Simulation summary

Within r²SCAN+rVV10, a free-standing (110) film of 6 cation layers cut from rutile (P42/mnm) SnO2 (2×1 cell, bare, doped with 2 Al for Sn and 1 O vacancy per 43 Å² cell, dopants in the outermost cation layer) (remark: not checked against measurements; the k-mesh can miss a band edge) is found to have an ionization potential (IP) at the face nearest the dopants of 7.81 eV, an ionization energy (IE) on the side opposite the dopants of 7.76 eV, an electron affinity (E_vac − E_C), near-dopant face of 6.42 eV, an electron affinity (EA) at the face farther from the dopants of 6.37 eV and a calculated band gap E_g (counting any surface states) of 1.40 eV. Within r²SCAN+rVV10, a free-standing (110) slab of polar orthorhombic (Pca21) HfO2 with 8 cation layers (polar axis along c, each face with 1 extra O in peroxide form per 36 Å² surface cell) (remark: the same calculation in HSE06 missed its lab check; the k-mesh can miss a band edge) is found to have a mean bulk-based ionization potential (IP) of the top and bottom surfaces of 7.44 eV. a β-Ga2O3 film (C2/m phase, (100) orientation, free-standing, 6 cation layers) (Miller indices for a 12.2 × 3.0 × 5.8 Å cell, 2×1 supercell, unpassivated, 2 Mg_Ga + 1 V_O per 35 Å² cell, dopants in the central layers) was studied in r²SCAN+rVV10 (remark: not checked against measurements; the k-mesh can miss a band edge), where its ionization energy of the surface with the higher vacuum level equals 7.31 eV, its lower of the two faces' vacuum levels minus the valence band edge energy equals 7.16 eV, its E_vac − E_CBM at the surface with the higher vacuum level equals 4.56 eV, its E_EA on the low-vacuum-level side of the slab equals 4.41 eV and its calculated band gap E_g (counting any surface states) equals 2.75 eV. Within one-shot HSE06 on r²SCAN+rVV10 orbitals and geometries, a free-standing (100) slab of polar orthorhombic (Pca21) Hf0.5Zr0.5O2 with 6 cation layers (polar axis c, Hf and Zr in alternate planes, 1×2 cell, bare, doped with 1 Ce for Hf per 51 Å² cell, dopants in the outermost cation layer at the face with the lower vacuum level before doping) (remark: not checked against measurements; the doped film is only metastable; includes a lasting rearrangement of the host; the k-mesh can miss a band edge) is found to have an ionization energy of the face with the higher pre-doping vacuum level of 8.36 eV, an ionisation energy at the face with the lower vacuum level before doping of 7.81 eV, an electron affinity at the face with the higher vacuum level before doping of 3.90 eV, a χ, face with the lower vacuum level pre-doping of 3.35 eV and a calculated band gap E_g (counting any surface states) of 4.46 eV.